First-principles data

r2SCAN meta-GGA predicts that NiAu (space group P4/nmm) (pressure: 2 GPa) has an average DOS within approximately ±0.2 eV of the Fermi level of 0.705 states/eV per atom, a mean Fermi velocity ⟨vF⟩ of 3.416 10⁵ m/s, a spin polarisation near the Fermi level of -62.83 % and a largest atomic spin magnetic moment of 0.742 μB. OFR2 gives TiNbAl4 (space group F-43m) an average DOS within approximately ±0.2 eV of the Fermi level of 0.463 states/eV per atom. GGA-PBEsol predicts that SrMgZn5 (space group I-4m2) has an average DOS within approximately ±0.2 eV of the Fermi level of 0.279 states/eV per atom. HSE06 hybrid DFT predicts that BaMg3 (space group P63/mmc) has an average DOS within approximately ±0.2 eV of the Fermi level of 0.684 states/eV per atom. HSE06 hybrid DFT gives MgMo2Au3 (space group P4/mmm) an average DOS within approximately ±0.2 eV of the Fermi level of 0.547 states/eV per atom. HSE06 hybrid DFT gives CuZr2 (space group C2/m) an average DOS within approximately ±0.2 eV of the Fermi level of 0.700 states/eV per atom. GGA-PBEsol predicts that HfTiSi (space group P4/nmm) (+2.4% uniaxial strain along [110], other dimensions held) has an average DOS within approximately ±0.2 eV of the Fermi level of 0.818 states/eV per atom, an E(ε) − E(0) of 7.344 meV atom⁻¹ and a uniaxial stress (+ tensile, − compressive) of 5.833 GPa. MGGAC gives Ti5Cu (space group Cmmm) an average DOS within approximately ±0.2 eV of the Fermi level of 1.255 states/eV per atom.